{"compound": "rubidium potassium sulfide RbKS₃", "space_group": "Cmc2₁, No. 36", "system": "(100) facet, thickness t = 14.7 Å", "method": "HSE06@PBE", "ionisation energy [eV]": 5.28}
{"compound": "CdI2-type MgI2", "space_group": "P-3m1", "system": "sheet, 3 layers", "method": "HSE06@PBE", "ionisation energy [eV]": 6.97}
{"compound": "ordered In₀.₅Al₀.₅N", "space_group": "P3m1, No. 156", "system": "(112̄0) facet, thickness t = 5.0 Å", "method": "r2SCAN", "ionisation energy [eV]": 5.27}
{"compound": "gray As", "space_group": "R3̄m, No. 166", "system": "2D sheet, 1-layer", "method": "rev-vdW-DF2", "ionisation energy [eV]": 5.47}
{"compound": "GeSb₂Se₂Te₂", "space_group": "R3m, No. 160", "system": "2D sheet, 1-layer", "method": "PW91", "remark": "doubtful", "ionisation energy [eV]": 5.76}
{"compound": "BaOSZn", "space_group": "Cmcm, No. 63", "system": "(100) facet, thickness t = 9.8 Å", "method": "PBEsol", "ionisation energy [eV]": 4.56}
{"compound": "rhenium silver chloride ReAg₂Cl₆", "space_group": "R3̄, No. 148", "system": "2D sheet, 2 ML", "method": "HSE06@PBE", "ionisation energy [eV]": 7.20}
{"compound": "ordered In₀.₅Ga₀.₅S", "space_group": "R3m, No. 160", "system": "2D sheet, 2 ML", "method": "PBE+D3(BJ)", "remark": "doubtful", "ionisation energy [eV]": 6.33}